Formula  System  Method  Remark  Stable charge state across the Si0.5Ge0.5 band gap [e]
an O vacancy near the interface of SiO2 on relaxed Si0.5Ge0.5(001)  0.0 Å into the amorphous SiO2 from interface 1  TASK  one site in one model; shallow levels aren't counted  0.00